{"compound": "Pa5SnSb3", "space_group": "P63/mcm", "method": "r2SCAN+rVV10", "energy above competing phases [meV/atom]": -10}
{"compound": "Na2CdF4", "space_group": "I-42d", "method": "r²SCAN", "energy above competing phases [meV/atom]": 23}